Calculated properties

Task: estimate the PBE0-D3(BJ)//ωB97X-D3(BJ) result for the gas-phase dissociation SnH2Et2 → SnH2Et + C2H5 (remark: not checked against measurements).
Answer: bond strength (BDE, 0 K) 2.62 eV

Q: What does rev-vdW-DF2 with HSE06 band edges give for zinc on the lanthanum site in hexagonal La2O3 (with the pure elements as reservoirs) (remark: not checked against measurements)?
A: The formation energy with the Fermi level at midgap is 5.62 eV and the stable charge state q at midgap E_F is -1 e.

Task: estimate the r2SCAN+rVV10//rev-vdW-DF2 result for the reaction Ru(dmbd)(CO)* → Ru(CO)* + dmbd* on Ru(0001) (dmbd: 2,3-dimethylbutadiene) (remark: this method puts whole depositions too far uphill).
Answer: reaction energy for separately adsorbed reactants and products 0.01 eV

Q: What does DFT (PBEsol) give for antipolar orthorhombic HfO2 (Pbca) with 6.25 cat.% Gd, 3.12 cat.% Ce and charge-compensating oxygen vacancies (1.56% of O sites) (stress-free, one quasi-random Hf29Gd2CeO63 cell) (remark: not checked against measurements)?
A: The shortest axis of the pseudocubic unit cell is 5.035 Å, the b_pc (a_pc ≤ b_pc ≤ c_pc) is 5.099 Å and the longest pseudocubic lattice constant is 5.241 Å.

Task: estimate the DD-PBE0 on HSE06 geometries result for Tc on Ga's site in InGaZnO4 in P2/m (Ga and Zn ordered in rows, charge +2, spin 1, about Cs symmetry, nucleus: In with 6 O at 2.15 to 2.31 Å, 3.67 Å from the atom with the most spin).
Answer: C_Q(¹¹⁵In) 220 MHz and net spin within the atom's Voronoi cell 0.004 electrons

Q: What does DD-PBE0 on r2SCAN geometries give for an extra Zn atom in low-density amorphous SiO2 (Fermi level at mid-gap) (remark: not checked against measurements; the glass is a bond-switching model; no lower charge was tried)?
A: The ground-state charge state is 0.00 e.

Q: What does r2SCAN meta-GGA give for the V_Ir–S complex in IrAl in Pm-3m (S next to 8 Al and 1 Ir) (remark: not checked against measurements; the real crystal is probably full of vacancies, unlike this ideal one; the small cell strains the interstitial, raising its energy)?
A: The interstitial S–vacancy binding energy without zero-point correction (positive = attractive) is 3.69 eV and the E_bind(S_i–vacancy) incl. ZPE (attraction positive) is 3.73 eV.

Q: What does HISS give for an In dangling bond (backed by two P and one O) near the interface of Al2O3 on In-terminated InP(001) (0.4 Å into the InP from interface 1, the upper cation-terminated (001) face of InP against Al2O3) (remark: one site in one model; one charge is only metastable; the same calculation in HSE06 failed its lab check on Si and SiC)?
A: The Fermi level position above the InP VBM where the stable charge state changes between 0 and -1 is 1.72 eV.